Computed values

As2AuBa2Ni [P-6m2] by r2SCAN -> density of states N(E) averaged over approximately E_F ± 0.2 eV 0.560 states/eV per atom, ħω_p (directional average) 2.985 eV, intraband plasma frequency ω_p (E ∥ ab) 3.653 eV, orientation-averaged ρλ product 32.63 10⁻¹⁶ Ω m², in-plane ρλ product 21.78 10⁻¹⁶ Ω m²
BaIrP2Rh [I-4m2] by HSE06 -> K_0 107 GPa